Simulation summary

zinc-blende Si₀.₅Ge₀.₅, hydrogen interstitial (Hᵢ), an ordered alloy, charge 0, spin 1/2, about C3v symmetry, nucleus: Ge with 4 Si at 2.40 to 2.42 Å, 4.0 Å from the atom with the most spin, mean of 3 alike; HSE (remark: this charge is never the stable one; probably depends on the cell's size; sensitive to the k-mesh; the isotropic part lacks core polarization); principal ⁷³Ge hyperfine value (smallest in size): -1.25 MHz; principal ⁷³Ge hyperfine value (middle in size): -1.40 MHz; principal ⁷³Ge hyperfine value (largest in size): -6.69 MHz